Calculated properties

With DD-r2SCAN, we obtain for the Sn–Li complex (Sn_{Hf}–Li_{i}) in monoclinic hafnium dioxide (most stable geometry for each charge state) (remark: not checked against measurements) a lowest principal value of the elastic dipole (positive if it expands the crystal) (charge +1, Fermi level at the valence band top) of -3.3 eV, a middle principal value of the elastic dipole (positive if it expands the crystal) (charge +1, Fermi level at the valence band top) of 5.1 eV and a highest principal value of the elastic dipole (positive if it expands the crystal) (charge +1, Fermi level at the valence band top) of 7.5 eV.